Calculated properties

When Zn3Ga2Se6 in R3 is calculated with r²SCAN, the c_v at 298 K is 0.321 J/g·K. When half-Heusler ZrRuTe is calculated with r²SCAN, the c_v at 298 K is 0.221 J/g·K. When BaY2Si3O10 in P2_1/m is calculated with r²SCAN, the c_v at 298 K is 0.491 J/g·K. We ran r²SCAN on AgZnGaF6 in P-31c and found that its c_v at 298 K is 0.538 J/g·K. When CsBrF6 in R-3 is calculated with r²SCAN, the c_v at 298 K is 0.537 J/g·K. When TlDySe2 in R-3m is calculated with r²SCAN+rVV10, the c_v at 298 K is 0.186 J/g·K. We ran r²SCAN on AgZn2GaSe4 in I-42m and found that its c_v at 298 K is 0.304 J/g·K. When In2O(PO4) in P-1 is calculated with r²SCAN, the c_v at 298 K is 0.413 J/g·K. When Gd2MoO6 in C2/c is calculated with r²SCAN, the c_v at 298 K is 0.343 J/g·K. When Rb2Ba6Sb5HO in I4/mcm is calculated with r²SCAN+rVV10, the c_v at 298 K is 0.219 J/g·K. We ran r²SCAN+U on LiCrMo2O8 in P-1 and found that its c_v at 298 K is 0.576 J/g·K. We ran r²SCAN on Zr3SiO8 in I-42m and found that its c_v at 298 K is 0.490 J/g·K. When MgFeSiO4 olivine is calculated with r²SCAN+U, the c_v at 298 K is 0.707 J/g·K. When SrV2O(PO4)2 in Pnma is calculated with r²SCAN+U, the c_v at 298 K is 0.593 J/g·K. When Pd2GeO6 in C2/m is calculated with r²SCAN+rVV10, the c_v at 298 K is 0.408 J/g·K. When Gd2O3 in Ia-3 is calculated with r²SCAN, the c_v at 298 K is 0.287 J/g·K. We ran r²SCAN+U on Ca2Mo3O8 in P-1 and found that its c_v at 298 K is 0.504 J/g·K. When PdSeO3 in P2_1/m is calculated with r²SCAN+rVV10, the c_v at 298 K is 0.400 J/g·K. When Ca3Cu2O4Br2 in I4/mmm is calculated with r²SCAN+rVV10, the c_v at 298 K is 0.503 J/g·K. When BaCo2(PO4)2 in P2_1/c is calculated with r²SCAN+U, the c_v at 298 K is 0.503 J/g·K. When NiMnP2O7 in C2 is calculated with r²SCAN+U, the c_v at 298 K is 0.629 J/g·K. We ran r²SCAN on SnW2O8 in P2/c and found that its c_v at 298 K is 0.319 J/g·K. When Ba2PCl in R-3m is calculated with r²SCAN+rVV10, the c_v at 298 K is 0.283 J/g·K. We ran r²SCAN+rVV10 on Ca5Sb3F in I4/mcm and found that its c_v at 298 K is 0.364 J/g·K. When PdIrF6 in R-3 is calculated with r²SCAN, the c_v at 298 K is 0.403 J/g·K. When GaAs in P4_2/mnm is calculated with r²SCAN+rVV10, the c_v at 298 K is 0.321 J/g·K. We ran r²SCAN on cubic K2Sn2O3 and found that its c_v at 298 K is 0.425 J/g·K. When TlCl in Cmcm is calculated with r²SCAN+rVV10, the c_v at 298 K is 0.205 J/g·K. When CeH2CP2O6 in C2/m is calculated with r²SCAN+U, the c_v at 298 K is 0.549 J/g·K. When BaCa4Co2N4 in P4/ncc is calculated with r²SCAN, the c_v at 298 K is 0.494 J/g·K. When Ba2V2O7 in P-1 is calculated with r²SCAN, the c_v at 298 K is 0.427 J/g·K. When BaIn2F8 in C2/m is calculated with r²SCAN, the c_v at 298 K is 0.458 J/g·K.